Computed values

r2SCAN gives the (010) surface of InGa4P3As2 (Cm) (5.9 Å film) (remark: doubtful: it includes the strain energy of another functional's geometry) a surface energy γ of 0.80 J m⁻².
MEAM (force field) gives the (110) surface of Fe2CoMn (P4/mmm) (7.8 Å film) a surface energy γ of 2.04 J m⁻².
PBE gives a (1 0 0) slab of ε-InAu$_{3}$ (9.6 Å film) a surface energy γ of 0.63 J m⁻².
PET-OMat-S (machine-learned potential) gives a (0 1 0) slab of InNi$_{2}$Sb (Pmn2$_{1}$, orthorhombic) (18.3 Å film) a surface energy γ of 1.01 J m⁻².
LDA gives the (110) surface of GeSiO4 (I41md) (8.6 Å film) (remark: doubtful: it includes the strain energy of another functional's geometry) a surface energy γ of 1.43 J m⁻².
PET-OMAD-S (machine-learned potential) gives a (10$\bar{1}$0) slab of Ga$_{2}$AlN$_{3}$ (P$\bar{3}$m1, trigonal) (5.2 Å film) a surface energy γ of 2.86 J m⁻².
r2SCAN predicts that the (11-20) surface of In2GaTe2Se (P3m1) (8.4 Å film) has a surface energy γ of 0.19 J m⁻².
LDA gives a (11$\bar{2}$0) slab of Ga$_{3}$NAs$_{2}$ (P3m1, trigonal) (5.6 Å film) a surface energy γ of 0.58 J m⁻².